When CsK2Br3 (P-3m1, #164) is calculated with r2SCAN, the computed minimum direct band gap is 4.904 eV.